Formula & Symmetry & Case & Theory & Remark & Result \\
\hline
Mo$_{4}$SeTe$_{7}$ & P3m1 & - & rev-vdW-DF2 & - & atomic volume 24.7 Å^3/atom \\
delta′-dititanium nitride & - & (001) in-plane biaxial strain of -1.5% & LDA & - & electronic density of states near the Fermi level (within about 0.2 eV) 0.371 states/eV per atom; total energy per atom referenced to zero strain 9.195 meV atom⁻¹; average in-plane stress (tensile positive) -8.555 GPa \\
WMoTe4 & - & sheet, -0.8% biaxial strain in its plane & GGA-PBE & - & valence band maximum below the vacuum level 4.76 eV \\
HfTiNb$_{2}$Si$_{4}$ & Pmmm & - & r²SCAN & - & electronic density of states near the Fermi level (within about 0.2 eV) 0.473 states/eV per atom \\
Pt3PdFe3 & R3 & - & r²SCAN & doubtful: it includes the strain energy of another functional's geometry & formation enthalpy -0.20 eV atom⁻¹ \\
MnNbO$_{4}$ & P2/c & - & HSE & not the ground state & maximum local spin moment 3.302 μ_B \\
Eu3La4Pd3 & P63mc & - & PBE+U & - & length of lattice vector a 10.60 angstrom; c 6.671 angstrom \\
Ag$_{2}$Ni$_{3}$Sn$_{2}$ & C2/m & - & GGA-PBEsol & - & electronic density of states near the Fermi level (within about 0.2 eV) 0.609 states/eV per atom \\